compound  space group  system  method  remark  result
Ge3C  P-4m2, #115  -  DFT (r2SCAN)  -  density of states within about 0.2 eV of the Fermi energy 0.080 states/eV per atom
ordered Sn0.25Si0.75O2  C2/m, #12  -  DFT (PBE)  -  shortest Sn–neighbor distance in the first coordination shell 2.017 Å; distance from Sn to its farthest first-shell neighbor 2.066 Å
GeInSb3Te7  P3m1, #156  on the lattice of GeBiSb3Te7  HSEsol  doubtful: the step to a band edge, which was taken from another method's bands, may not hold here  theoretical minimum vertical band gap 0.506 eV
Li2TaSbO6  R-3  -  DFT (r2SCAN)  -  theoretical E_g 3.4 eV